{"formula": "Rb2Cd2H4ClF", "sg": "I4/mmm, tetragonal", "xc": "r2SCAN", "formation energy [eV/atom]": -0.77}
{"formula": "ordered CaSe0.8Te0.2", "sg": "Immm, orthorhombic", "xc": "r2SCAN", "remark": "without LO-TO splitting", "highest zone-center phonon [cm-1]": 242}
{"formula": "Cd3Sn2SeTe4", "sg": "I4mm", "xc": "PBEsol", "volume [Å³/atom]": 27.7}
{"formula": "MgCdPtO4", "sg": "Imma, orthorhombic", "xc": "r2SCAN", "mean electronic relative permittivity": 5.017, "long-wavelength refractive index (mean over directions)": 2.240}
{"formula": "Tl2MnSnS4", "sg": "I-42m, tetragonal", "xc": "HSE06", "calculated band gap [eV]": 1.46}
{"formula": "PtRhSi", "sg": "F-43m, cubic", "xc": "PBEsol", "formation energy [eV/atom]": -0.83}
{"formula": "ordered Na0.5Li1.5BeS2", "sg": "Cm, monoclinic", "case": "at 4 GPa", "xc": "HSE06", "calculated band gap [eV]": 5.13}
{"formula": "LiHfIrGe", "sg": "F-43m", "case": "+1.5% shear strain between [001] and [110]", "xc": "PBEsol", "remark": "without LO-TO splitting", "highest zone-center phonon [cm-1]": 408}
{"formula": "Sn2TiS2Se4", "sg": "P3m1, trigonal", "xc": "PET-OMAD-S+D3(BJ) (machine-learned potential)", "volume [Å³/atom]": 21.5}
{"formula": "wurtzite BeO", "sg": "P63mc, hexagonal", "case": "+3.6% shear strain between [11-20] and [0001]", "xc": "PBEsol", "lowest optical phonon at the zone centre (negative if imaginary) [cm⁻¹]": 322.6, "mean lattice thermal conductivity at 300 K [W/(m K)]": 350.0, "lattice thermal conductivity across the c axis at 300 K [W/(m K)]": 351.0, "lattice thermal conductivity along the c axis at 300 K [W/(m K)]": 348.0, "mean lattice thermal conductivity at 300 K with a single isotope of each element [W/(m K)]": 357.2, "expt.": "unstrained BeO (P63mc): thermal conductivity 220 W/(m K), thermal conductivity 240 W/(m K) (99.5% pure ceramic); unstrained BeO (bromellite, P63mc): thermal conductivity 370 W/(m K) (in the basal plane)"}
{"formula": "Mg2PdAuAl", "sg": "C2/c, monoclinic", "xc": "LAK", "remark": "doubtful: it includes the strain energy of another functional's geometry", "energy of mixing from Mg2Pd2Al and Mg2Au2Al in the Immm structure [meV/atom]": -21.88}
{"formula": "Au2In2BiSb", "sg": "P-4m2, tetragonal", "xc": "HSE06", "volume [Å³/atom]": 25.7}
{"formula": "Ca2Sc2O5", "sg": "C2/m, monoclinic", "xc": "r²SCAN+D3(BJ)", "mean electronic relative permittivity": 3.909, "long-wavelength refractive index (mean over directions)": 1.977}
{"formula": "GaNbO4", "sg": "F-43m, cubic", "xc": "r2SCAN", "formation energy [eV/atom]": -2.44}
{"formula": "ScCuCoGa", "sg": "F-43m, cubic", "xc": "r2SCAN", "remark": "doubtful: a missing or small moment may come from starting with too little spin, or none", "formation energy [eV/atom]": -0.28}
{"formula": "ordered Hf0.75Ti0.25Ir", "sg": "Imm2, orthorhombic", "case": "-1.5% biaxial strain in the (100) plane", "xc": "SCAN", "calculated band gap [eV]": 0.00}
{"formula": "PtCu", "sg": "Pm-3m, cubic", "xc": "r2SCAN", "volume [Å³/atom]": 13.4}
{"formula": "SrCa2LaRh", "sg": "P4/mmm, tetragonal", "xc": "PET-OMat-S (machine-learned potential)", "formation energy [eV/atom]": -0.28}
{"formula": "Hg4SnSe5", "sg": "I4/mmm, tetragonal", "xc": "HSE06", "calculated band gap [eV]": 0.00}
{"formula": "ordered Sn0.5Ge0.25Si0.25", "sg": "R3m, rhombohedral", "xc": "PBEsol", "lowest optical phonon at the zone centre (negative if imaginary) [cm⁻¹]": 45.29}
{"formula": "Ba3SiSe4O", "sg": "R3m, rhombohedral", "xc": "LDA", "volume [Å³/atom]": 28.8}
{"formula": "Cu2TeF6", "sg": "P-31m, trigonal", "xc": "HSE06", "lowest optical phonon at the zone centre (negative if imaginary) [cm⁻¹]": -197.0}
{"formula": "MgIn2GeN4", "sg": "I-42m, tetragonal", "xc": "HISS", "calculated smallest direct gap [eV]": 2.859, "hole mass (harmonic mean over directions) [m_e]": 0.481}
{"formula": "Ti5Te", "sg": "Cmmm, orthorhombic", "xc": "r2SCAN", "elastic Debye temperature [K]": 357.5}